Calculated properties

With DFT-HSE06, we obtain for Znᵢ in zinc-blende Ge₀.₅Si₀.₅ (remark: a lower state may be missing; a charge may not be stable; this method missed its lab check) a transition level ε(2+/+) measured from the VBM of 0.17 eV and a transition level ε(2+/+) measured down from the CBM of 0.92 eV.